Simulation summary

Crystal	System	Theory	Remark	Result
Rh_3 cluster on the clean MgO(100) surface	lowest in energy among the heaped or upright isomers	r2SCAN+rVV10	-	shortest Rh-Rh distance in the cluster 2.32 angstrom; shortest adsorbate–O(surface) distance 2.09 angstrom; sum of the Bader charges of the cluster atoms -0.38 e; ms of the cluster (Hirshfeld, net) 2.7 μB; E_adh, frozen free-cluster reference (positive = bound) 2.79 eV
Rh_3 cluster on 1L-MoS2	most stable isomer lying flat on the surface	r2SCAN+rVV10	-	shortest Rh-Rh distance in the cluster 2.95 angstrom; shortest adsorbate–S(surface) distance 2.20 angstrom; sum of the Bader charges of the cluster atoms 0.54 e; ms of the cluster (Hirshfeld, net) 2.1 μB; E_adh, frozen free-cluster reference (positive = bound) 6.81 eV
supported Rh_5 cluster on bare TiN(111), Ti-terminated	most stable isomer lying flat on the surface	PBEsol	includes a change of the slab's own moment; the slab's magnetism may be an artefact	shortest Rh-Rh distance in the cluster 2.90 angstrom; shortest adsorbate–Ti(surface) distance 2.34 angstrom; sum of the Bader charges of the cluster atoms -4.65 e; ms of the cluster (Hirshfeld, net) 0.0 μB; E_adh, frozen free-cluster reference (positive = bound) 28.88 eV
a 2-atom Rh cluster on bare rutile TiO2(110)	lowest flat-lying form	r2SCAN+rVV10	depends on the slab's thickness	shortest Rh-Rh distance in the cluster 2.55 angstrom; shortest adsorbate–O(surface) distance 1.96 angstrom; sum of the Bader charges of the cluster atoms 0.48 e; ms of the cluster (Hirshfeld, net) 0.0 μB; E_adh, frozen free-cluster reference (positive = bound) 4.47 eV
6-atom rhodium cluster on the (110) surface of molybdenum	most stable isomer lying flat on the surface	r2SCAN+rVV10	-	shortest Rh-Rh distance in the cluster 2.76 angstrom; shortest adsorbate–Mo(surface) distance 2.42 angstrom; sum of the Bader charges of the cluster atoms -3.61 e; ms of the cluster (Hirshfeld, net) 0.0 μB; E_adh, frozen free-cluster reference (positive = bound) 29.68 eV
a 6-atom Rh cluster on bare ZrN(100)	lowest heaped or upright form	r2SCAN+rVV10	-	shortest Rh-Rh distance in the cluster 2.58 angstrom; shortest adsorbate–N(surface) distance 1.98 angstrom; sum of the Bader charges of the cluster atoms -2.76 e; ms of the cluster (Hirshfeld, net) 0.0 μB; E_adh, frozen free-cluster reference (positive = bound) 17.91 eV
Rh_3/1T-HfS2 (monolayer)	lowest-energy isomer located, incl. any surface reaction	r2SCAN+rVV10	it reacts with the surface, and a lower structure may well be missing	shortest Rh-Rh distance in the cluster 2.63 angstrom; shortest adsorbate–S(surface) distance 2.27 angstrom; sum of the Bader charges of the cluster atoms -0.26 e; ms of the cluster (Hirshfeld, net) 0.3 μB; E_adh, frozen free-cluster reference (positive = bound) 9.50 eV
a 6-atom Rh cluster on bare θ-TaN(0001), ending in Ta	lowest heaped or upright form	PBEsol	-	shortest Rh-Rh distance in the cluster 2.51 angstrom; shortest adsorbate–Ta(surface) distance 2.50 angstrom; sum of the Bader charges of the cluster atoms -3.36 e; ms of the cluster (Hirshfeld, net) 0.0 μB; E_adh, frozen free-cluster reference (positive = bound) 23.80 eV